First-principles data

harmonic transition-state theory on rev-vdW-DF2 predicts that NH3* + I* → NH2* + HI* on Si-terminated tetragonal MoSi2(112) (remark: this method missed its lab check on barriers; a lower minimum lies just before the saddle) has a log10 of the forward reaction rate per site in s⁻¹ at unit coverages and 200 °C of 2.0, a log10 of the forward reaction rate per site in s⁻¹ at unit coverages and 300 °C of 4.0 and a log10 of the forward reaction rate per site in s⁻¹ at unit coverages and 400 °C of 5.4.
harmonic transition-state theory on rev-vdW-DF2 gives the elementary step CH4* → CH3* + H* on CH3-precovered Mo(110) (7.1 CH3/nm²) (slab cell with a surface area of 1.12 nm²) (remark: this method missed its lab check on clean surfaces' barriers; the layer rearranges into a higher form than its reference, and a lower one may exist) a log10 of the rate constant of the forward reaction in s⁻¹ at 200 °C of -0.8, a log10 of the rate constant of the forward reaction in s⁻¹ at 300 °C of 1.0, a log10 of the rate constant of the forward reaction in s⁻¹ at 400 °C of 2.3, a lg(k_rev/s⁻¹) at 300 °C, site-normalised, unit coverages of 4.1 and a log10(reaction probability per collision from the gas) at 300 °C, site blocking by the layer ignored of -10.9.
harmonic transition-state theory on optB88-vdW//rev-vdW-DF2 predicts that decomposition of adsorbed CH2C(O)CHNCHO to adsorbed OCHNCHCO and adsorbed CH2 on the Cu(111) surface (remark: the same calculation in rev-vdW-DF2 missed its lab check on barriers) has a log10 of the rate constant of the forward reaction in s⁻¹ at 200 °C of -1.0, a log10 of the rate constant of the forward reaction in s⁻¹ at 300 °C of 1.6, a log10 of the rate constant of the forward reaction in s⁻¹ at 400 °C of 3.4 and a lg(k_rev/s⁻¹) at 300 °C, site-normalised, unit coverages of 12.0.
harmonic transition-state theory on r2SCAN+rVV10//rev-vdW-DF2 gives the reaction CH3CH2CH2CH2* → CH3CH2CH2CH* + H* on Al/Ni-terminated NiAl(110) (remark: the same calculation in rev-vdW-DF2 missed its lab check on barriers) a log10 of the rate constant of the forward reaction in s⁻¹ at 200 °C of 6.8, a log10 of the rate constant of the forward reaction in s⁻¹ at 300 °C of 8.0, a log10 of the rate constant of the forward reaction in s⁻¹ at 400 °C of 8.7 and a lg(k_rev/s⁻¹) at 300 °C, site-normalised, unit coverages of 8.4.